Calculated properties

Q: What does GGA-PBEsol give for MgTi2Nb [P4/mmm]?
A: The lowest optical phonon frequency at Γ (imaginary shown as negative) is 156.8 1/cm.

Q: What does GGA-PBEsol give for CaAg4Zn2 [I4/mmm]?
A: The lowest optical phonon frequency at Γ (imaginary shown as negative) is 54.42 1/cm.

Q: What does MACE-MPA-0 (machine-learned potential) give for Mn2Te3 [P63/mcm]?
A: The lowest optical phonon frequency at Γ (imaginary shown as negative) is 61.23 1/cm.

Q: What does SevenNet-l3i5 (machine-learned potential) give for Ta2SnSe4 [Imm2]?
A: The lowest optical phonon frequency at Γ (imaginary shown as negative) is 25.15 1/cm.